rev-vdW-DF2 gives CH₂C(C)CCCH* on Ru(101̄5) (remark: this method missed its lab check) a formation energy (against CH4(g) and H2(g)) of 5.79 eV.

transition-state theory on optB88-vdW//r²SCAN+rVV10 predicts that the reaction [C6H5S]* + HfCl4 → Cl* + [C6H5S]HfCl3 at a full inhibitor layer of benzenethiol (bound by PhSH + OH* → C6H5S* + H2O; 4.2 per nm²) on amorphous HfO2 with 6.7 OH per nm² (1.19 nm² cell, gas at 10 Pa) (remark: not checked against measurements; one patch of a glass that a learned potential made; other bonds change too; with estimated vibrations) has a Arrhenius activation energy of the reaction from the adsorbed state (250 °C) of 0.68 eV, a log10 of the rate constant of the reaction from the adsorbed state in s⁻¹ (250 °C) of 6.6 and a log10 of the reaction probability per collision (250 °C) of -7.2.

RPBE + harmonic transition-state theory on rescaled r²SCAN geometries and vibrations predicts that interstitial C diffusion in zirconium nitride (Fm3̄m, cubic) (in its equilibrium configuration C kicks out a host N atom and occupies its site) (remark: not checked against measurements; most of the impurity would be trapped at vacancies, so a measured diffusivity would be lower) has a log10 of the diffusivity in m²/s (100 °C) of -34.7, a log10 of the diffusivity in m²/s (400 °C) of -22.3, a log10 of the diffusivity in m²/s (800 °C) of -16.5, an activation energy of diffusion (Arrhenius slope at 400 °C) of 2.06 eV and a log10 of the diffusion prefactor D0 in m²/s (400 °C) of -6.8.

r²SCAN+rVV10 predicts that atomic H adsorbed on fluorinated rutile TiO2(110), with 5.2 terminal F and 5.2 bridging F per nm² (adsorbate loading of 0.87 per nm²) (remark: not checked against measurements; a self-trapped state could be lower; the gap nearly closes, so it's sensitive to the cell and method; depends on the slab's thickness; the surface is metastable, as it has a lower form) has an adsorption energy (negative if bound) of -2.83 eV and an adsorption energy (against half a free H2 molecule) of -0.49 eV.